First-principles data

## XeF2 on the bare Ta-terminated θ-TaN(0001) surface, coverage 1.12 per nm², reacted: split into Xe (on Ta) and 2 × F (on Ta), 2 Xe-F bonds opened
rev-vdW-DF2 results
remark: the surface is metastable, as it has a lower form
shortest bond from adsorbate F to surface Ta: 2.20 Å